monoclinic ZrO2 (#14), Sc_{Zr}–Ge_{Zr} complex, charge 0, spin 1/2, about C1 symmetry, nucleus: Zr with 7 O at 2.04 to 2.32 Å, 3.68 Å from the atom with the most spin | HSE06 hybrid DFT (remark: a lower, rearranged state exists; the isotropic part is numerically unsure by about 3 MHz; the isotropic part lacks core polarization) | smallest-magnitude principal value of the ⁹¹Zr hyperfine tensor: 0.19 MHz | ⁹¹Zr principal hyperfine coupling constant of intermediate magnitude: 3.30 MHz | A(⁹¹Zr) principal value (largest in magnitude): 3.71 MHz